| Compound | Symmetry | Functional | Result |
|---|---|---|---|
| Ra2CeO4 | Pbam | r2SCAN+SOC | SOC-induced valence-band spin splitting 0.00 meV; VB spin-splitting coefficient α 0.00 eV Å; conduction band spin-splitting energy 0.00 meV; k-linear conduction-band spin-splitting coefficient 0.00 eV Å |
| orthorhombic CoTaS4 | Pmn2_1 | r2SCAN+SOC | SOC-induced valence-band spin splitting 16 meV; conduction band spin-splitting energy 0.00 meV; k-linear conduction-band spin-splitting coefficient 0.16 eV Å |
| tetragonal K2Mg2SbAs | P4mm | r2SCAN+SOC | SOC-induced valence-band spin splitting 0.00 meV; conduction band spin-splitting energy 0.00 meV; k-linear conduction-band spin-splitting coefficient 0.16 eV Å |
| RbH2ICl8 | P-1 | r2SCAN+SOC | SOC-induced valence-band spin splitting 0.00 meV; VB spin-splitting coefficient α 0.00 eV Å; conduction band spin-splitting energy 0.00 meV; k-linear conduction-band spin-splitting coefficient 0.00 eV Å |
| PbYAgS3 | C2/m | r2SCAN+SOC | SOC-induced valence-band spin splitting 0.00 meV; VB spin-splitting coefficient α 0.00 eV Å; conduction band spin-splitting energy 0.00 meV; k-linear conduction-band spin-splitting coefficient 0.00 eV Å |
| PtS6Br2 | P-1 | r2SCAN+SOC | SOC-induced valence-band spin splitting 0.00 meV; VB spin-splitting coefficient α 0.00 eV Å; conduction band spin-splitting energy 0.00 meV; k-linear conduction-band spin-splitting coefficient 0.00 eV Å |
| (HBr)2(Se2Br2) | P1 | r2SCAN+SOC | SOC-induced valence-band spin splitting 75 meV; conduction band spin-splitting energy 63 meV |
| BiZrTaO6 | P-31c | r2SCAN+SOC | SOC-induced valence-band spin splitting 0.00 meV; VB spin-splitting coefficient α 0.00 eV Å; conduction band spin-splitting energy 0.00 meV; k-linear conduction-band spin-splitting coefficient 0.00 eV Å |
| triclinic C14H20N2S2 | P-1 | r2SCAN+SOC | SOC-induced valence-band spin splitting 0.00 meV; VB spin-splitting coefficient α 0.00 eV Å; conduction band spin-splitting energy 0.00 meV; k-linear conduction-band spin-splitting coefficient 0.00 eV Å |
| monoclinic C2H2N6 | P2_1/c | r2SCAN+SOC | SOC-induced valence-band spin splitting 0.00 meV; VB spin-splitting coefficient α 0.00 eV Å; conduction band spin-splitting energy 0.00 meV; k-linear conduction-band spin-splitting coefficient 0.00 eV Å |
| trigonal Cs2LuScS4 | P-3m1 | r2SCAN+SOC | SOC-induced valence-band spin splitting 0.00 meV; VB spin-splitting coefficient α 0.00 eV Å; conduction band spin-splitting energy 0.00 meV; k-linear conduction-band spin-splitting coefficient 0.00 eV Å |
| petedunnite (CaZnSi2O6) | C2/c | r2SCAN+SOC | SOC-induced valence-band spin splitting 0.00 meV; VB spin-splitting coefficient α 0.00 eV Å; conduction band spin-splitting energy 0.00 meV; k-linear conduction-band spin-splitting coefficient 0.00 eV Å |
| monoclinic B2TeO6 | P2_1/c | r2SCAN+SOC | SOC-induced valence-band spin splitting 0.00 meV; VB spin-splitting coefficient α 0.00 eV Å; conduction band spin-splitting energy 0.00 meV; k-linear conduction-band spin-splitting coefficient 0.00 eV Å |
| AuSbTe | C2/c | r2SCAN+SOC | SOC-induced valence-band spin splitting 0.00 meV; VB spin-splitting coefficient α 0.00 eV Å; conduction band spin-splitting energy 0.00 meV; k-linear conduction-band spin-splitting coefficient 0.00 eV Å |
| cubic Rb2KLuBr6 | Fm-3m | r2SCAN+SOC | SOC-induced valence-band spin splitting 0.00 meV; VB spin-splitting coefficient α 0.00 eV Å; conduction band spin-splitting energy 0.00 meV; k-linear conduction-band spin-splitting coefficient 0.00 eV Å |
| triclinic C12H10Cl2HgN4 | P-1 | r2SCAN+SOC | SOC-induced valence-band spin splitting 0.00 meV; VB spin-splitting coefficient α 0.00 eV Å; conduction band spin-splitting energy 0.00 meV; k-linear conduction-band spin-splitting coefficient 0.00 eV Å |
| monoclinic BaV2TeO8 | C2/m | r2SCAN+SOC | SOC-induced valence-band spin splitting 0.00 meV; VB spin-splitting coefficient α 0.00 eV Å; conduction band spin-splitting energy 0.00 meV; k-linear conduction-band spin-splitting coefficient 0.00 eV Å |
| Rb4GeSiSe6 | Cm | r2SCAN+SOC | SOC-induced valence-band spin splitting 0.00 meV; conduction band spin-splitting energy 0.00 meV |
| orthorhombic Cs2AgBi | Cmcm | r2SCAN+SOC | SOC-induced valence-band spin splitting 0.00 meV; VB spin-splitting coefficient α 0.00 eV Å; conduction band spin-splitting energy 0.00 meV; k-linear conduction-band spin-splitting coefficient 0.00 eV Å |
| orthorhombic RbLiBrCl | Cmcm | r2SCAN+SOC | SOC-induced valence-band spin splitting 0.00 meV; VB spin-splitting coefficient α 0.00 eV Å; conduction band spin-splitting energy 0.00 meV; k-linear conduction-band spin-splitting coefficient 0.00 eV Å |
| monoclinic AgBS2 | C2/c | r2SCAN+SOC | SOC-induced valence-band spin splitting 0.00 meV; VB spin-splitting coefficient α 0.00 eV Å; conduction band spin-splitting energy 0.00 meV; k-linear conduction-band spin-splitting coefficient 0.00 eV Å |
| cubic AuIn5S8 | F-43m | r2SCAN+SOC | SOC-induced valence-band spin splitting 57 meV; conduction band spin-splitting energy 0.00 meV |
| Ca2BiInO6 | R-3 | r2SCAN+SOC | SOC-induced valence-band spin splitting 0.00 meV; VB spin-splitting coefficient α 0.00 eV Å; conduction band spin-splitting energy 0.00 meV; k-linear conduction-band spin-splitting coefficient 0.00 eV Å |
| Sr10Mg5W2Mo3O30 | C2/m | r2SCAN+SOC | SOC-induced valence-band spin splitting 0.00 meV; VB spin-splitting coefficient α 0.00 eV Å; conduction band spin-splitting energy 0.00 meV; k-linear conduction-band spin-splitting coefficient 0.00 eV Å |
| tetragonal SrHg2CdF8 | I-4m2 | r2SCAN+SOC | SOC-induced valence-band spin splitting 1 meV; conduction band spin-splitting energy 0.00 meV |
| abhurite (Sn21O6(OH)14Cl16) | - | r2SCAN+SOC | SOC-induced valence-band spin splitting 2 meV; conduction band spin-splitting energy 67 meV; k-linear conduction-band spin-splitting coefficient 0.50 eV Å |
| tetragonal K7O2ICl2 | I4/mmm | r2SCAN+SOC | SOC-induced valence-band spin splitting 0.00 meV; VB spin-splitting coefficient α 0.00 eV Å; conduction band spin-splitting energy 0.00 meV; k-linear conduction-band spin-splitting coefficient 0.00 eV Å |
| tetragonal BaAl2Se4 | I422 | r2SCAN+SOC | SOC-induced valence-band spin splitting 4 meV; VB spin-splitting coefficient α 0.11 eV Å; conduction band spin-splitting energy 0.00 meV |
| monoclinic C7H15F6N2O2P | P2_1 | r2SCAN+SOC | SOC-induced valence-band spin splitting 0.00 meV; conduction band spin-splitting energy 0.00 meV |
| RbHg2GaF8 | P-1 | r2SCAN+SOC | SOC-induced valence-band spin splitting 0.00 meV; VB spin-splitting coefficient α 0.00 eV Å; conduction band spin-splitting energy 0.00 meV; k-linear conduction-band spin-splitting coefficient 0.00 eV Å |
| Cu3PS4 | Pmn21 | r2SCAN+SOC | SOC-induced valence-band spin splitting 0.00 meV; conduction band spin-splitting energy 0.00 meV |
| monoclinic Ag2MgF8 | P2_1/c | r2SCAN+SOC | SOC-induced valence-band spin splitting 0.00 meV; VB spin-splitting coefficient α 0.00 eV Å; conduction band spin-splitting energy 0.00 meV; k-linear conduction-band spin-splitting coefficient 0.00 eV Å |